Computed values

ordered In0.5Ga0.5Te0.75Se0.25 (Fmm2); DFT-PBE (remark: doubtful: it includes the strain energy of another functional's geometry); ΔE_mix vs. I4/mcm InGaSe2 and I4/mcm InGaTe2: 7.302 meV atom⁻¹